Calculated properties

oxygen interstitial close to the amorphous HfO2/amorphous In3GaZn2O8 interface (1.0 Å into the amorphous HfO2 from interface 1, bonded to 1 In + 2 O at charge +2, bonded to 1 Hf + 1 In + 1 Zn at charge -2) was studied in hybrid DFT (HSE06) (remark: one site in one model; shallow levels aren't counted), where its stable defect charge at EF − EV = 0, with EV that of a-In3GaZn2O8 equals 1 e and its charge state of lowest formation energy at the conduction band minimum of amorphous In3GaZn2O8 equals -2 e.